## ZrTiSi (No. 69)
DFT-r2SCAN results
bulk modulus K: 134 GPa

## Fm-3m K2O(110) on Pm-3m CsBr(110), fit 2
r2SCAN+rVV10 results
ideal work of separation (W_sep): 0.325 J/m^2
minimum atom–atom distance between film and substrate: 2.93 Å
interfacial dipole energy: -0.458 eV

## BaF2(111) [Fm-3m]/PbSe(100) [Fm-3m], coincidence cell 4
r2SCAN+rVV10 results
ideal work of separation (W_sep): 0.326 J/m^2
minimum atom–atom distance between film and substrate: 2.77 Å
interfacial dipole energy: -0.291 eV

## Pbcn FeAl3Si2(001) on P4/nmm LaCuOS(001), fit 2
r2SCAN+rVV10 results
minimum atom–atom distance between film and substrate: 2.24 Å

## Mo on InGaP2(001)
DFT-r2SCAN results
interfacial energy per unit area (γ_int): 0.654 J/m^2

## HfO2(001) [Pbca]/CdS(11-20) [P63mc]
r2SCAN+rVV10 results
ideal work of separation (W_sep): 0.824 J/m^2
minimum atom–atom distance between film and substrate: 2.26 Å
interfacial dipole energy: -0.0820 eV

## GeI2 on PtSe2
r2SCAN+rVV10 with HSE06 band edges results
barrier height for electrons going from PtSe2 to GeI2: 0.484 eV

## Ta3Re2CoSi2B (No. 189), (20-21) face
DFT-r2SCAN results
γ_surf: 2.8 J/m^2

## β-Al0.25In0.25Ga1.5O3–β-Ga0.5Al1.5O3 heterointerface, (001) orientation, at the in-plane lattice constant of β-Al0.5Ga1.5O3
a dielectric-dependent hybrid + SOC results
remark: this method failed a lab check: barrier for holes
barrier height for holes going from β-Al0.25In0.25Ga1.5O3 to β-Ga0.5Al1.5O3: 0.351 eV

## TiO2(110) [P42/mnm]/ZrO2(100) [P42/nmc] stack
r2SCAN+rVV10 with HSE06 band edges results
barrier height for holes going from TiO2 to ZrO2: 0.637 eV
barrier height for electrons going from ZrO2 to TiO2: -1.68 eV

## HfSSe/WSTe heterobilayer
r2SCAN+rVV10 with HSE06 band edges results
remark: unreliable, as it has next to no gap; this method failed a lab check: barrier for holes
barrier height for holes going from WSTe to HfSSe: 1.25 eV

## LiCl(100) [Fm-3m]/Sr2SnS4(100) [Ama2]
r2SCAN+rVV10 results
ideal work of separation (W_sep): 0.363 J/m^2
minimum atom–atom distance between film and substrate: 2.42 Å
interfacial dipole energy: 0.298 eV

## ThO2(111)/Ce(001) interface
r2SCAN+rVV10 results
interface distance d_int: 2.30 Å

## CaWO4(112)/Ni(001) interface
r2SCAN+rVV10 results
remark: this method failed a lab check: a work of adhesion's change between two substrates
separation work: 1.07 J/m^2
adhesion work (no more than twice the surface energy of the metal): 1.07 J/m^2
Young's contact angle: 129 deg

## P63/mmc WSe2(0001) on Pmc21 ScAlN2(010) [wurtzite (10-10)], fit 2
r2SCAN+rVV10 with HSE06 band edges results
barrier height for holes going from WSe2 to ScAlN2: -0.0892 eV
barrier height for electrons going from ScAlN2 to WSe2: -2.88 eV

## Y3CuGeS7 (P63)
DFT-r2SCAN results
magnetic moment per atom: 0.0 μ_B/atom